Computed values

| Crystal | Theory | Depth of the first electron [eV] | Optical depth of the first electron [eV] | Correlation energy U [eV] | Binding energy [eV] |
|---|---|---|---|---|---|
| HfO₂:Sn with a 3-fold VO beside the dopant (Δμ(O) = −3.9 eV) | VASP (PBEsol, Makov-Payne) | 1.80 | 3.15 | -0.512 | 0.393 |